Computed values

| compound | theory | remark | result |
|---|---|---|---|
| melt-quenched amorphous (ZnO)0.536(GeO2)0.309(WO3)0.124(Al2O3)0.031 | r2SCAN with HSE06's shift | a learned potential made the glass | calculated Tauc optical gap 3.85 eV; refractive index at 633 nm 1.896 |
| amorphous Si70Al30 oxynitride with 45% N | r2SCAN with HSE06's shift | a learned potential made the glass | calculated Tauc optical gap 5.32 eV; refractive index at 633 nm 1.783 |
| non-crystalline Zr<sub>0.51</sub>Si<sub>0.32</sub>Hf<sub>0.17</sub>O<sub>x</sub> | r2SCAN with HSE06's shift | a learned potential made the glass | calculated Tauc optical gap 5.50 eV; refractive index at 633 nm 1.933 |
| melt-quenched amorphous Ge29Si21Te42Se8 | r2SCAN with HSE06's shift | a learned potential made the glass; this method failed a lab check: Tauc gap, between like materials | calculated Tauc optical gap 0.831 eV |
| non-crystalline Si<sub>0.92</sub>Ti<sub>0.08</sub>O<sub>x</sub> | r2SCAN with HSE06's shift | a learned potential made the glass | calculated Tauc optical gap 5.07 eV; refractive index at 633 nm 1.511 |
| melt-quenched amorphous Ge24Si10Sb36S30 | r2SCAN with HSE06's shift | a learned potential made the glass; this method failed a lab check: Tauc gap, between like materials | calculated Tauc optical gap 0.491 eV |
| melt-quenched amorphous Si0.5Ca0.42Al0.08O0.77N0.513 | r2SCAN with HSE06's shift | a learned potential made the glass | calculated Tauc optical gap 4.87 eV; refractive index at 633 nm 1.821 |
| amorphous Hf42Nb35La18Si5 oxide | r2SCAN with HSE06's shift | a learned potential made the glass | calculated Tauc optical gap 4.55 eV; refractive index at 633 nm 2.076 |
| melt-quenched amorphous (SiO2)0.907(P2O5)0.093 | r2SCAN with HSE06's shift | a learned potential made the glass | calculated Tauc optical gap 7.97 eV; refractive index at 633 nm 1.488 |
| melt-quenched amorphous Hf0.7Lu0.3O0.74N0.74 | r2SCAN with HSE06's shift | a learned potential made the glass | calculated Tauc optical gap 3.06 eV; refractive index at 633 nm 2.451 |
| melt-quenched amorphous (B2O3)0.591(Y2O3)0.148(SiO2)0.261 | r2SCAN with HSE06's shift | a learned potential made the glass | calculated Tauc optical gap 6.85 eV; refractive index at 633 nm 1.614 |
| melt-quenched amorphous Si0.66Al0.34O0.822N0.672 | r2SCAN with HSE06's shift | a learned potential made the glass | calculated Tauc optical gap 5.34 eV; refractive index at 633 nm 1.797 |